Within DFT-r2SCAN, Pd8AlP2 (C2/m) is found to have a mean atomic volume of 14.7 Å3/atom.
Within r2SCAN+rVV10, MnH₂C₆O₄S (C2/c, #15) is found to have an electric field gradient V_zz at Mn of 3.49 ×10²¹ V/m², a η of the EFG at Mn of 0.43, a size of the Mn NMR quadrupolar coupling C_Q of 27.9 MHz, a highest Mn NQR frequency of 8.08 MHz, an electric field gradient V_zz at H of 2.96 ×10²¹ V/m² and a η of the EFG at H of 0.07.
Ba₂SbO₂SBr (P2₁/m, #11) was studied in DFT-HSE06, where its computed E_gap equals 3.59 eV.
Within r2SCAN+rVV10, AlBa₂SbSe₅ (Cmc2₁, #36) is found to have a shear modulus G of 20.3 GPa, an elastic modulus (E) of 52.3 GPa, a Poisson's ratio (μ) of 0.29, a ρ_calc of 5.17 g/cm^3, a bulk modulus −V(∂P/∂V) of 40.2 GPa and a universal anisotropic index of 0.61.